Computed values

At the HSE06 hybrid DFT level, BaAg2GeSSe3 (P1) (+2% uniaxial strain along [100]) shows a lowest zone-center optical phonon frequency (negative if imaginary) of 32.26 cm-1.
According to DFT (PBEsol), Cs3NaS (Pm-3m) has a lowest zone-center optical phonon frequency (negative if imaginary) of 19.20 cm-1 and an optical anisotropy Δn (n_e − n_o) of 0.000.
According to DFT (PBEsol), RbCsMgBrCl3 (I4mm) (+2% biaxial strain in the (001) plane) has an average volume per atom of 31.3 A^3/atom.
According to DSH, Mg4SeTe3 (R3m) (-1.6% biaxial strain in the (0001) plane) has a calculated direct band gap of 3.518 eV.
According to r2SCAN meta-GGA, Li2PbO3 (C2/c) has a calculated E_gap of 1.74 eV.
According to SOGGA, Ca3MgN (Pm-3m) has a calculated E_gap of 0.00 eV.
According to DFT (PBEsol), MoAlB4 (P6/mmm) has an average volume per atom of 8.5 A^3/atom.
At the HSE06 hybrid DFT level, PdNiGe (P4/nmm) ([110] axis strained uniaxially by +0.5%) shows a density of states within about 0.2 eV of the Fermi energy of 0.132 states/eV per atom, an E(ε) − E(0) of 0.224 meV per atom and a uniaxial normal stress (compression negative) of 1.093 GPa.
At the r2SCAN meta-GGA level, Ca2MgY (P4mm) shows an average volume per atom of 34.9 A^3/atom.
According to r2SCAN meta-GGA, Nb3SeTe8 (C2/m) (under +2.25% shear between [100] and [010]) has a density of states within about 0.4 eV of the Fermi energy of 0.636 states/eV per atom.
According to r2SCAN+D3(BJ)-ATM, ZrTe2Se (P21/m) has a density of states within about 0.4 eV of the Fermi energy of 0.194 states/eV per atom.
According to MACE-MPA-0 (machine-learned potential), TaMo8 (I4/mmm) (P = 1.5 GPa) has a lowest zone-center optical phonon frequency (negative if imaginary) of 127.7 cm-1.
According to AM05, VNb2N3 (Cm) (constrained to the TaNb2N3 lattice) has a density of states within about 0.2 eV of the Fermi energy of 0.168 states/eV per atom.
According to DFT-LDA, ordered Cd0.8Zn0.2Se0.2Te0.8 (I-4m2) (-1.5% equibiaxial strain in (001)) has an average volume per atom of 30.8 A^3/atom.
At the r2SCAN+rVV10 level, BaCaNi (P21/m) ([100] axis strained uniaxially by +2%) shows an E(ε) − E(0) of 0.562 meV per atom and a uniaxial normal stress (compression negative) of 0.255 GPa.
According to r2SCAN meta-GGA, YSi2TaO8 (I-4m2) has a lowest zone-center optical phonon frequency (negative if imaginary) of 122.4 cm-1, a mean phonon thermal conductivity κ_ph at a temperature of 300 K of 13.57 W/mK, a lattice thermal conductivity perpendicular to the c axis at 300 K of 12.80 W/mK, a lattice thermal conductivity κ_L along c at 300 K of 15.09 W/mK and an average lattice thermal conductivity of the isotopically pure crystal at 300 K of 13.59 W/mK.
According to PET-OMAD-S (machine-learned potential), MgYAu2 (Fm-3m) has a ΔE_f of -0.79 eV/atom.
At the DFT-LDA level, CsRbSe (F-43m) shows an incompressibility of 20 GPa.
According to r2SCAN meta-GGA, YAgAl (P-62m) (on the lattice of YCuAl) has a mean nearest-neighbour (NN) spacing of 2.734 Å and an average first-shell bond length around the Ag site of 2.787 Å.
According to DFT (PBEsol), LaSrMgIn (F-43m) has an average volume per atom of 31.1 A^3/atom.
At the r2SCAN meta-GGA level, LaPtAuIn (R3m) shows a density of states within about 0.2 eV of the Fermi energy of 0.534 states/eV per atom, an average v_F of 6.049 10⁵ m/s, an unscreened plasma energy averaged over polarisation directions of 5.237 eV, an ab-plane unscreened plasma frequency of 5.817 eV, a c-axis unscreened plasma energy of 3.824 eV and a ρ_0λ averaged over transport directions of 13.31 10⁻¹⁶ Ω m².
According to SevenNet-0 (machine-learned potential), Ni2AgAu (P2/m) has a ΔE_f of 0.20 eV/atom.
At the DFT-LDA level, YBiO2I2 (P4mm) shows a static dielectric constant ε_0 of 21.3.
According to DFT (PBEsol), Sr2CuZn (Amm2) (constrained to the Sr2IrZn lattice) has an electron-phonon coupling parameter of 0.274 and an electron mean free path (EMFP) at 300 K of 9.066 nm.